Aluminum at a substitutional site paired with nitrogen at a substitutional site (AlSi–NSi) in Si (charge -1, spin 1/2, about Cs symmetry, nucleus: Si with 4 Si at 2.36 Å, 5.87 Å from the atom with the most spin) was studied in r2SCAN on HSE06 geometries, where its atomic spin population (Voronoi partitioning) equals 0.017 electrons.